Computed values

When Co4CuS8 [F-43m] is calculated with r²SCAN, the plasma frequency is 2.29 eV, the square root of the mean-square Fermi velocity is 2.19 ×10⁵ m/s and the ρ·λ is 23.7 ×10⁻¹⁶ Ω m². We ran r²SCAN on In4ZnMg5 [P4/mmm] and found that its plasma frequency is 8.61 eV, its square root of the mean-square Fermi velocity is 13.1 ×10⁵ m/s, its ρ·λ is 9.20 ×10⁻¹⁶ Ω m², its lowest plasma frequency ωp is 7.88 eV, its ħω_p (max) is 8.95 eV and its resistivity × MFP along the best axis is 8.70 ×10⁻¹⁶ Ω m².